Computed values

We ran HISS on a Si vacancy (V_Si) near the interface of a coherent Si₀.₇₅Ge₀.₂₅ film on Si(001) (3.4 Å from the interface 1 plane, in Si₀.₇₅Ge₀.₂₅, coordinated to 4 Si) (remark: one site in one model; a nearby site is lower; a lower state of another sort isn't counted; the same calculation in HSE06 missed its lab check) and found that its trap energy ET − EV for the +1/0 transition, with respect to the Si₀.₇₅Ge₀.₂₅ valence band is 0.04 eV and its trap energy ET − EV for the 0/-2 transition, with respect to the Si₀.₇₅Ge₀.₂₅ valence band is 0.61 eV.
We ran r2SCAN with spin–orbit coupling on RhB (P63/mmc) (remark: not checked against measurements) and found that its ballistic conductance per unit area across the (0001) plane is 0.482 ×10¹⁵ S/m², its ballistic conductance per unit area across the (101̄0) plane is 0.348 ×10¹⁵ S/m², its ballistic conductance per unit area across the (112̄0) plane is 0.355 ×10¹⁵ S/m², its ballistic conductance per unit area across the (101̄1) plane is 0.417 ×10¹⁵ S/m² and its ballistic conductance per area, mean over all planes is 0.408 ×10¹⁵ S/m².
When Ti_Si at the (0001) double Shockley stacking fault (2SSF) of type (6,2) in SiC (P6₃mc, hexagonal) (4H polytype, Zhdanov stacking sequence running towards the silicon face, in the 0 charge state) is calculated with PBEsol on rescaled r2SCAN geometries (VASP) (remark: not checked against measurements), the segregation energy E_seg from a cubic site in the bulk to the site nearest the stacking-fault plane (negative values indicate attraction) is 0.059 eV and the segregation energy E_seg from the bulk cubic (k) site to the most favourable site near the fault (negative for binding) is 0.055 eV.
We ran r2SCAN+rVV10 on a shorted capacitor of polar (Pca21) HfO2 (001) between Hf(0001) electrodes (8 cation planes thick, hcp Hf strained to fit the film, abrupt single-domain model, polarization counted from cubic fluorite, planes counted from the interface that the polarization points away from) (remark: not checked against measurements; the electrode is strained by up to 5.6%) and found that its layer-resolved density of states at EF for cation layer 7 is 0.018 per eV per cation and its layer-resolved density of states at EF for cation layer 8 is 0.28 per eV per cation.
We ran B2GP-PLYP-D3(BJ)//ωB97X-D3(BJ) on the gas-phase dissociative ionization e⁻ + BMe(PH3) → BMe + PH3⁺ + 2 e⁻ (remark: not checked against measurements; a ground state's spin is unsure) and found that its thermodynamic energy threshold E_thr at 0 K is 9.93 eV.
We ran r²SCAN on H_i defect in amorphous In-Ga-Zn oxide, cation ratio In:Ga:Zn = 5:1:6 (model 2 (162 atoms/cell)) (remark: a learned potential made the glass; not checked against measurements; the RPA puts such levels lower in energy) and found that its (+1/-1) transition level below the conduction band minimum (most stable site for each charge state, hydride only for charge -1) is -1.00 eV.
When the reaction Ru(Me-amd)2(CO)2* → Ru(Me-amd)2(CO)* + CO* on Ru/Si-terminated CsCl-type RuSi(110) (Me-amd: N,N'-dimethylacetamidinate) is calculated with harmonic transition-state theory on rev-vdW-DF2 (remark: this method missed its lab check on barriers; no saddle, as the path falls straight to the products), the log₁₀ of the forward rate constant kf (s⁻¹) at 200 °C is 10.1, the log₁₀ of the forward rate constant kf (s⁻¹) at 300 °C is 10.0, the log₁₀ of the forward rate constant kf (s⁻¹) at 400 °C is 10.0, the log₁₀(k_−1/s⁻¹), reverse step, per site with θ = 1 for each reacting adsorbate, T = 300 °C is -9.6 and the log10 of the fraction of gas-phase collisions with the surface that lead to reaction at 300 °C is -1.2.
We ran ωB97M-V//ωB97X-D3(BJ) on the gas-phase ion-pair formation e⁻ + Et2O → CH3CH2OCH2⁺ + CH3⁻ + e⁻ (parent molecule: diethyl ether) (remark: not checked against measurements) and found that its thermodynamic energy threshold E_thr at 0 K is 10.36 eV.
When a vacant O site with 2 of the surrounding O atoms replaced by 2 N near the SiO₂/InGaZnO₄ interface (both amorphous, model 2) (z = 6.6 Å into amorphous InGaZnO₄, with z = 0 at interface 1) is calculated with HSE06 (remark: one site in one model; one charge is only metastable; the glass itself may hold the carrier; the defect moves or rebonds away from this site; an unsure charge correction; this method missed its lab check), the (+2/0) charge transition level above the a-InGaZnO₄ VBM is 2.77 eV.
When cleavage of the SnCl–NH₂ bond in gas-phase SnCl(NH₂) is calculated with PBE0-D3(BJ)//ωB97X-D3(BJ) (remark: not checked against measurements), the dissociation energy at 0 K is 3.17 eV.
When an O atom (bonded to 1 In, 1 Ga and 2 Zn; 3.32 Å from the defect) at an O vacancy (charge 0; the missing O was bonded to 3 In and 1 Ga; nearest metals Ga at 1.4 Å, In at 1.9 Å, In at 2.2 Å, In at 2.6 Å and Ga at 3.4 Å) in InGaZnO₄ in the amorphous state is calculated with LAK on r2SCAN geometries (remark: such values missed their lab check; a learned potential made the glass), the ¹⁷O QCC (C_Q) is -2.68 MHz.
When a surface O atom (bonded to Si, and to Ga of the adsorbate; accepting an H bond from O; 0.4 Å below the adsorbate-free surface's top heavy atom) beside reacted Ga(NMe2)3 (turned into C6H19GaN3 (with H from the slab, on O)) on α-cristobalite SiO2(101) with 4.9 single silanols per nm² (coverage 0.61 per nm²) is calculated with PBEsol ΔSCF on r2SCAN+rVV10 geometries (remark: its lab check passed, but had no case like this; other products may be lower), the oxygen 1s ionisation energy referred to the adsorbate-free surface's vacuum level after calibration against a single measured line is 536.91 eV and the ΔBE(O 1s) vs. the substrate peak is -1.03 eV.
We ran HSE06 + Boltzmann transport with a constant relaxation time on B2 LuAu (Pm-3m) (r2SCAN structure) (remark: the same calculation in r2SCAN missed its lab check on Hall coefficients for a constant mean free path) and found that its ordinary low-field Hall coefficient RH at 295 K (negative for electrons) is 0.736 ×10⁻¹⁰ m³/C.
When the reaction MoCl5 → MoCl4* + Cl* at a full inhibitor layer of ethanol (bound by EtOH → C2H5O* + ½ H2; 5.9 per nm²) on bare Mo(110) (1.54 nm² cell, gas at 10 Pa) is calculated with transition-state theory on r2SCAN+rVV10 (remark: not checked against measurements; an upper limit; the inhibitors move aside, over an unknown barrier; with estimated vibrations), the log10 γ (γ = reaction probability per collision) at 400 °C is 0.0.
We ran PBE0-D3(BJ)//ωB97X-D3(BJ) on gaseous Cu(CH3C(O)CHC(CH2)O)(acac) (acac: acetylacetonate) (remark: the singlet is spin-contaminated, so the true gap may be twice this) and found that its ΔE(triplet → singlet) is 1.9 kJ/mol.
When a phosphorus interstitial in 3C-GaP (charge +1, Cs symmetry, local vibrational mode: the highest of 6 found about its light atoms) is calculated with r²SCAN (remark: further local modes may be missing), the harmonic vibrational wavenumber is 482 1/cm and the harmonic vibrational frequency (64-site supercell, single k-point) is 485 1/cm.